Computed values

| formula | space group | case | theory | result |
|---|---|---|---|---|
| Ti2C | I4_1/amd | Zn_{Ti}, 1 in 16 | PET-MAD-S 1.6 (machine-learned potential) | substitution energy E_sub 2.26 eV |
| Sc4CoPd2Zn | R-3m | neutral V_{Sc} (next to 3 Co, 4 Pd, 6 Sc and 1 Zn), 32-atom cell | r²SCAN+rVV10 | electronic DOS in a window of about ±0.4 eV centered on the Fermi energy 0.576 states/eV per atom |
| TiCoNi4Al4(010) surface | Cm | 8.1 Å film | r2SCAN | calculated band gap Eg 0.00 eV |
| anti-K2NiF4-type K4OBr2 | - | Se_{Br}, 1 in 10 | LDA | net μ_spin per cell 0.999 μ_B; maximum local spin moment 0.157 μ_B |